P-for-Si substitution at the Σ11 (113)[1-10] symmetric tilt grain boundary in cubic fluorite-type NiSi2, one solute per 0.72 nm² of GB, occupying the Si site that is most compressed / DFT-r2SCAN (remark: not checked against measurements) / segregation energy from a substitutional site in bulk NiSi2 (negative if bound) 0.12 eV